Simulation summary

monoclinic ZrO2 (P21/c), Al on Zr's site, charge 0, spin 1/2, about C1 symmetry, nucleus: Zr with 7 O at 2.05 to 2.32 Å, 2.32 Å from the atom with the most spin / PBEsol on HSE06 geometries (remark: a lower, rearranged state exists; the isotropic part lacks core polarization) / anisotropic component (A∥ − A_iso)/2 of the ⁹¹Zr hyperfine tensor 0.41 MHz
ZrHfO4 (Pc), H at an interstitial site neighboring F at the O position, polar orthorhombic phase, Hf and Zr in alternate (001) planes, charge -1, spin 1/2, on the O site with 1 Hf and 2 Zr at a mean 2.11 Å, about C1 symmetry, nucleus: Zr with 1 H at 2.04 Å, 6 O at 2.06 to 2.55 Å and 1 F at 2.50 Å, 3.51 Å from the atom with the most spin / r2SCAN on HSE06 geometries (remark: hardly checked against measurements for such a metal; this charge is never the stable one; the orbital term is left out, and may be large; the isotropic part lacks core polarization; in a test radical the isotropic part was over 25% off the all-electron value) / anisotropic component (A∥ − A_iso)/2 of the ⁹¹Zr hyperfine tensor -6.93 MHz